DFT results

| formula | space group | case | method | remark | energy of substitution [eV] |
|---|---|---|---|---|---|
| Bi2ZnO4 | C2/m, No. 12 | germanium-on-bismuth substitution, 1 in 8 | r2SCAN | - | 0.40 |
| PdScSi | Pnma, No. 62 | germanium-on-silicon substitution, 1 in 8 | PBEsol | - | 0.17 |
| Al2SiSe | I-42d | Ge substituting for Si, 1 in 8 | PBEsol | - | -0.24 |
| ordered CdS0.5Te0.5 | P3m1, No. 156 | nitrogen-on-sulfur substitution (site 2 of 3), 1 in 9 | r2SCAN+D4 | doubtful: it includes the strain energy of another functional's geometry | 3.73 |
| YB6 | Pm-3m, No. 221 | tin-on-yttrium substitution, 1 in 8 | r2SCAN | - | 5.01 |
| Y8CN3 | R-3m, No. 166 | tantalum-on-yttrium substitution (next to 3 N), 1 in 32 | HSE06 | doubtful: it includes the strain energy of another functional's geometry | 1.77 |
| Zn5Pt5La2 | Pmmm, No. 47 | silver-on-platinum substitution (next to 6 Zn), 1 in 10 | PBEsol | - | 1.07 |
| Ru2CaSr3O9 | P21/c, No. 14 | zirconium-on-strontium substitution (site 3 of 3), 1 in 12 | r2SCAN+D3(BJ) | not the ground state; doubtful: it includes the strain energy of another functional's geometry | -1.44 |
| Pt7CaSr2Si2 | C2/m, No. 12 | barium-on-strontium substitution, 1 in 6 | LDA | doubtful: it includes the strain energy of another functional's geometry | 0.37 |
| A15 PtNb3 | - | rhodium-on-platinum substitution, 1 in 8 | PBEsol | - | 0.54 |
| Ti3SrBa2O9 | Cm, No. 8 | calcium-on-barium substitution, 1 in 4 | PBEsol | doubtful | 0.25 |
| Ti2MnIn | P4/mmm | Zn substituting for In, 1 in 8 | MACE-MPA-0 (machine-learned potential) | doubtful: it relaxed to a cell whose proportions differ from the given one's by over 8% | -0.09 |
| Sn2RhHf6 | P-62m, No. 189 | niobium-on-hafnium substitution (13-fold site), 1 in 18 | BLYP | doubtful: it includes the strain energy of another functional's geometry | 0.47 |
| Mo3TaSe7Te | P3m1, No. 156 | phosphorus-on-tellurium substitution, 1 in 4 | r2SCAN | doubtful: it includes the strain energy of another functional's geometry | 0.44 |
| Y2CoZn | Fm-3m | Cu substituting for Co, 1 in 8 | r2SCAN | - | -0.73 |
| ordered ReS1.5Te0.5 | P-1, No. 2 | chlorine-on-sulfur substitution (site 2 of 3), 1 in 18 | r2SCAN+D3(BJ) | - | 1.67 |